{"formula": "Y2CS", "sg": "#194", "case": "Si incorporated on the C sublattice (Si_C), substitution level 1/8", "xc": "DFT-LDA", "remark": "doubtful: it includes the strain energy of another functional's geometry", "substitution energy [eV]": 0.82}
{"formula": "Zn2SnSiP4", "sg": "#82", "case": "Ge incorporated on the Si sublattice (Ge_Si), substitution level 1/5", "xc": "r2SCAN+rVV10", "substitution energy [eV]": 0.46}
{"formula": "Cr", "sg": "Pm-3n", "case": "Ti substituting for Cr (14-fold site), 1 in 32", "xc": "PET-OMAD-S (machine-learned potential)", "substitution energy [eV]": 0.16}
{"formula": "SnGeSi2O8", "sg": "P2/m", "case": "Ga substituting for Sn, 1 in 4", "xc": "HSE06 hybrid DFT", "remark": "doubtful: it includes the strain energy of another functional's geometry", "substitution energy [eV]": 1.03}